Formula, Symmetry, Method, Remark, Result
NaC₄N₃ (sodium tricyanomethanide), P1̄, r2SCAN, -, mean net atomic charge of Na from Bader analysis 0.90 e; mean net atomic charge of C from Bader analysis 0.81 e; mean net atomic charge of N from Bader analysis -1.38 e
Ca2 Mg1 Sn3 Te6, C2/m, r2SCAN+rVV10, -, band center ε_5p − E_VBM of occupied Te states -2.78 eV
ZrMnC, P-62m, r2SCAN, -, heat of formation -0.24 eV/atom
Pt1 Y3, Cmcm, r2SCAN, -, mean Bader basin volume V_Bader of Y 24.2 Å^3; mean Bader basin volume V_Bader of Pt 39.2 Å^3
MoZn7, Fm-3m, r2SCAN, -, second-order elastic constant C11 157 GPa; second-order elastic constant C12 98.8 GPa; second-order elastic constant C44 75.6 GPa
Ba1 O8 Ti1 V2, C2/m, r2SCAN, -, "bulk modulus divided by modulus of rigidity 1.75; longitudinal wave velocity 5.07 km s⁻¹; shear wave velocity 2.89 km s⁻¹; v_m 3.21 km s⁻¹; Debye temperature 385 K; κ_L,min 0.98 W/m-K"
CaAu3Ga2, P63/mmc, r2SCAN, -, "abs. cross section per particle volume (small sphere in water, 400–700 nm) 16 μm²/μm³; abs. cross section per particle volume (small sphere in water, 700–1350 nm) 4.5 μm²/μm³"
Au2CuIn, I-4m2, r2SCAN, -, N_5d(E_F) of Au in states/(eV·Au atom) 0.068; N_3d(E_F) of Cu in states/(eV·Cu atom) 0.098; N_5s(E_F) of In in states/(eV·In atom) 0.12; N_5p(E_F) of In in states/(eV·In atom) 0.38
Ca5 Pd4 Rh1, P4/mmm, r2SCAN, "metallic, and in good metals electrons carry most of the heat", "bulk modulus divided by modulus of rigidity 2.70; longitudinal wave velocity 4.09 km s⁻¹; shear wave velocity 2.04 km s⁻¹; v_m 2.29 km s⁻¹; Debye temperature 247 K; κ_L,min 0.60 W/m-K"
LaPtGaSi, Cmcm, r2SCAN, -, ε_1 at 633 nm -1.7; ε_2 at 633 nm 16
Mn₂(CO₃)₃ (manganese(III) carbonate), P1, r2SCAN+U, -, average volume per atom 12.9 A^3/atom
CsLiAuSb, R3m, r2SCAN+rVV10, -, mean Bader basin volume V_Bader of Cs 43.1 Å^3; mean Bader basin volume V_Bader of Li 4.0 Å^3; mean Bader basin volume V_Bader of Au 33.5 Å^3; mean Bader basin volume V_Bader of Sb 43.9 Å^3
Hf1 Mn1 Nb1, I4mm, r2SCAN, -, unscreened Drude ħω_p 4.98 eV; smallest eigenvalue of the unscreened plasma frequency tensor 3.96 eV; lowest plasmon energy ħω_pl 10.28 eV; fraction of incident sunlight absorbed by an opaque specimen 40 %; visible light transmittance of a 10 nm film 13 %; hyperbolic spectral bandwidth Δ(ħω) 0.00 eV
C₆H₇Br₂NO, P2₁/c, r2SCAN+rVV10, -, energy offset between the first and second valence bands 0.09 eV
Cr1 Si3 V12, Pmmm, r2SCAN, -, plasma frequency 2.21 eV; rms Fermi velocity ⟨v_F²⟩^(1/2) 1.54 ×10⁵ m/s; product of resistivity and mean free path 17.0 ×10⁻¹⁶ Ω m²; plasma frequency along the direction where it is lowest 2.08 eV; maximum Drude plasma frequency 2.39 eV; ρλ product along the best axis 15.0 ×10⁻¹⁶ Ω m²
Ag1 Cd1 F6 Sr1, C2, r2SCAN, -, average volume per atom 16.6 A^3/atom
Cd1 Na6 Si2, C2/m, r2SCAN, -, energy offset between the first and second valence bands 0.33 eV
O6 Pd1 Se2 Sr1, C2/c, HSE06, -, computed minimum vertical gap between the valence and conduction bands 3.67 eV; computed fundamental gap including spin–orbit effects 3.32 eV
Cd1 Cu2 S2 Se2 Si1, C2, r2SCAN, -, second-order elastic constant C44 39.7 GPa; second-order elastic constant C55 24.8 GPa; second-order elastic constant C66 39.9 GPa; second-order elastic constant C15 -12.6 GPa; second-order elastic constant C25 -1.1 GPa; second-order elastic constant C35 6.9 GPa
Cu(HSO₄)₂ (copper(II) hydrogen sulfate), P2₁/c, r2SCAN+U, -, computed energy gap 2.38 eV
Cd1 Cl6 Pu1 Tl1, P3̄1c, HSE06, -, computed energy gap 3.61 eV
Ge4 Ir1 Rh1, C2/c, r2SCAN, -, Ge 4p PDOS per atom integrated over occupied states 2.5; barycentre of the filled part of the Ge 4p band referenced to the Fermi energy -4.00 eV
C1 Co1 Nb3, Cmcm, r2SCAN, -, (ρλ)_max (worst transport axis) 35.2 ×10⁻¹⁶ Ω m²
Pd1 Pt1 Sr4, P4/mmm, r2SCAN, "metallic, and in good metals electrons carry most of the heat", "bulk modulus divided by modulus of rigidity 2.61; longitudinal wave velocity 3.07 km s⁻¹; shear wave velocity 1.55 km s⁻¹; v_m 1.73 km s⁻¹; Debye temperature 160 K; κ_L,min 0.33 W/m-K"
Ba2 Pd5 Sb4, Fmmm, r2SCAN+rVV10, -, plasma frequency 2.97 eV; rms Fermi velocity ⟨v_F²⟩^(1/2) 4.88 ×10⁵ m/s; product of resistivity and mean free path 28.8 ×10⁻¹⁶ Ω m²; plasma frequency along the direction where it is lowest 2.88 eV; maximum Drude plasma frequency 3.11 eV; ρλ product along the best axis 26.0 ×10⁻¹⁶ Ω m²
CsMnThS3, Cmcm, r2SCAN+rVV10, -, DOS at the Fermi level 0.20 per eV per atom
ZrV8W3, P3m1, r2SCAN, -, (ρλ)_max (worst transport axis) 33.6 ×10⁻¹⁶ Ω m²
Ce6Ru2Hg, C2/m, r2SCAN, -, N_5d(E_F) of Ce in states/(eV·Ce atom) 0.57; N_4f(E_F) of Ce in states/(eV·Ce atom) 1.55; N_4d(E_F) of Ru in states/(eV·Ru atom) 0.19; N_5d(E_F) of Hg in states/(eV·Hg atom) 0.028
Ca1 Cu2 In3, Cmcm, r2SCAN, -, color coordinate L* 86; colour parameter a* -1; colour coordinate b* 0.00; C* (CIELAB color) 1
Ga3 Sn1 V12, Pmmm, r2SCAN, -, average volume per atom 14.2 A^3/atom
Sc6AlTe2, P-62m, r2SCAN, -, saturation magnetisation μ_0M_s 0.087 T; spin polarization of the density of states at the Fermi level 3 %
Co1 Mo1 Zn2, P4mm, r2SCAN, -, ε_1 at 633 nm 7.5; ε_2 at 633 nm 32